First-principles data

| crystal | space group | case | method | remark | result |
|---|---|---|---|---|---|
| AlGa3Sb3As | #8 | - | r2SCAN meta-GGA | - | mean electron mass 0.13 electron masses |
| Mg2Cd4TeSSe4 | C2/m | - | HSE06 hybrid DFT | - | calculated band gap 0.33 eV |
| rubidium sodium zinc sulfide (RbNaZnS2) | #15 | - | DD-RSH-CAM | - | calculated band gap 4.53 eV |
| magnesium beryllium sulfide (Mg2BeS3) | #9 | +1.5% [010]/[001] shear strain | DFT (PBEsol) | - | calculated smallest direct gap 3.417 eV |
| SnGeO4 | #47 | +4.5% axial strain in the [100] direction | r2SCAN meta-GGA | without LO-TO splitting | top optical phonon 857 cm⁻¹ |
| magnesium zinc sulfide (Mg3ZnS4) | #123 | - | AM05 | - | volume 17.3 Å³ per atom |
| intermetallic Pd7Al | #225 | - | HSE06 hybrid DFT | - | calculated band gap 0.00 eV |
| Y6C3Se2S | #12 | external pressure of 3 GPa | r2SCAN meta-GGA | doubtful: the gap is so narrow that the bands may be crossed or inverted | calculated smallest direct gap 0.375 eV |
| NiAs-type NbS | - | - | rSCAN | - | density of states within about 0.2 eV of the Fermi level 0.660 states/eV per atom; mean Fermi velocity 5.502 10⁵ m/s |
| intermetallic Ti3InZn2 | #123 | - | DFT-LDA | - | volume 15.4 Å³ per atom |
| SnZn2GeN4 | #82 | -1% axial strain in the [001] direction | r2SCAN meta-GGA | - | lattice constant a 4.664 Å; lattice constant c 9.075 Å; density 6.361 g/cm³; mean distance to the nearest neighbour 1.937 Å; shortest distance from Zn to its first shell of neighbours 2.033 Å; longest distance from Zn to its first shell of neighbours 2.058 Å |
| lanthanum gold oxide (LaAuO2) | #166 | ε_biax = +1% in the (0001) plane | BLYP | - | volume 21.1 Å³ per atom |
| gold tin arsenide (AuSnAs) | #160 | - | PBEsol+D3 | - | mean electron mass 0.18 electron masses |
| Ac2Cs2SeS3 | #6 | - | PET-OMat-S (machine-learned potential) | - | energy of formation -1.86 eV per atom |
| Sc2O2S | P-3m1 | -1.5% biaxial strain in the (0001) plane | r2SCAN meta-GGA | - | lattice constant a 3.488 Å; lattice constant c 6.343 Å; density 3.826 g/cm³; mean distance to the nearest neighbour 2.210 Å; shortest distance from O to its first shell of neighbours 2.086 Å; longest distance from O to its first shell of neighbours 2.189 Å |
| intermetallic LiZn3 | #194 | - | DFT (PBEsol) | - | volume 13.5 Å³ per atom |
| intermetallic MnRu4Ga3 | #166 | - | r2SCAN meta-GGA | not the ground state | volume 13.4 Å³ per atom |
| GaScInN3 | P2/m | - | HSE06 hybrid DFT | - | volume 11.1 Å³ per atom |
| Ca2FeO3 | P-3m1 | - | N12 | - | energy of formation -2.12 eV per atom |
| gold silver silicide (Au2AgSi) | #166 | - | MACE-MPA-0 (machine-learned potential) | doubtful: it relaxed to a cell whose proportions differ from the given one's by over 8% | elastic constant C44 41.80 GPa; Poisson's ratio (Hill average) 0.401; longitudinal speed of sound in a polycrystal 2.820 km/s; transverse speed of sound in a polycrystal 1.146 km/s; elastic Debye temperature 147.5 K |
| MgHg2Cd3S3Te3 | P31m | - | DFT-LDA | - | bulk modulus 52 GPa |
| AgRbSiF6 | #149 | - | DFT (PBEsol) | - | calculated smallest direct gap 3.264 eV |
| ZnSiPSb | #24 | - | PET-OMat-S+D3(BJ) (machine-learned potential) | - | volume 22.6 Å³ per atom |
| NbWRu6Si4 | I4/mmm | at 4 GPa | r2SCAN meta-GGA | without LO-TO splitting | top optical phonon 434 cm⁻¹ |
| barium magnesium tin selenide (BaMgSnSe4) | #125 | - | DFT (PBEsol) | - | calculated band gap 1.61 eV |
| La4Ba2SO7 | #160 | - | DFT (PBEsol) | - | volume 21.0 Å³ per atom |
| intermetallic TiNbZn2 | #123 | -1% axial strain in the [100] direction | SCAN | - | density of states within about 0.2 eV of the Fermi level 0.606 states/eV per atom; mean Fermi velocity 4.274 10⁵ m/s |
| Sr4SiGeO8 | F222 | - | B3LYP | - | calculated band gap 5.55 eV |
| Li5H4F | #166 | - | PET-MAD-S 1.6 (machine-learned potential) | - | energy of formation -1.00 eV per atom |
| Si5GeSn4 | I-4m2 | - | DFT-LDA | - | volume 24.8 Å³ per atom |
| RuPdZn2 | Fm-3m | - | SCAN | - | volume 13.4 Å³ per atom |
| Cs2CaCd2Se4 | C2/m | -3% biaxial strain in the (010) plane | DFT (PBEsol) | - | static permittivity 10.7 |